Task: estimate the r2SCAN on HSE06 geometries result for a vacancy of O in monoclinic HfO2 [P21/c] (charge -1, spin 1/2, on the O site with 4 Hf at a mean 2.20 Å, about C1 symmetry, nucleus: O with 4 Hf at 2.12 to 2.24 Å, 3.91 Å from the atom with the most spin).
Answer: eQV_zz/h at the ¹⁷O nucleus -1.43 MHz and site spin magnetisation (Voronoi-cell integration) 0.055 electrons

Task: estimate the r2SCAN on HSE06 geometries result for silicon-site germanium neighboring silicon-site germanium in quartz (SiO₂) [P3₂21] (charge -1, spin 1/2, about C1 symmetry, nucleus: O with 2 Ge at 1.72 to 1.92 Å, 1.92 Å from the atom with the most spin) (remark: this charge is never the stable one; the sign means little, as η is near 1).
Answer: eQV_zz/h at the ¹⁷O nucleus 5.86 MHz